According to r2SCAN, Ba2ZnO3 in Immm, #71 (+2% strain along [100], no Poisson relaxation) has a conduction-band effective mass of 0.62 m_0.

According to AK13, Ga7AlTe2Se6 in P3m1, #156 (uniaxial [1-100] strain of -1%) has a conduction-band effective mass of 0.60 m_0.

At the PBEsol level, K2CdSiTe4 in Fmm2 (+0.75% biaxial strain in the (010) plane) shows a conduction-band effective mass of 0.45 m_0.

At the r2SCAN+D3(BJ) level, LaZnGeI in R-3m shows a conduction-band effective mass of 0.57 m_0.

At the SCAN level, BaIn2O4 in I4/mmm, #139 (in the SrIn2O4 lattice) shows a conduction-band effective mass of 0.31 m_0.

According to r2SCAN, Cu2GaAlS4 in I-4 has a conduction-band effective mass of 0.22 m_0.

According to r2SCAN, 8H-zinc monosulfide in P63mc, #186 (-1.2% isotropic strain within the (11-20) plane) has a conduction-band effective mass of 0.20 m_0. Experimentally, unstrained ZnS (phase not stated) has an electron mass of 0.28 m_e (300 K).

According to LDA, LaLiCdAs2 in P3m1, #156 (-0.75% isotropic strain within the (0001) plane) has a conduction-band effective mass of 0.43 m_0.